Calculated properties

Task: estimate the r²SCAN result for an O atom (bonded to 2 Ga and 1 Zn at 1.84 to 2.22 Å) in amorphous InGaZnO4 of low density (5.53 g/cm³) (defect-free, quenched sample 1) (remark: such values missed their lab check; a learned potential made the glass).
Answer: C_Q(¹⁷O) 4.97 MHz and η (EFG) 0.48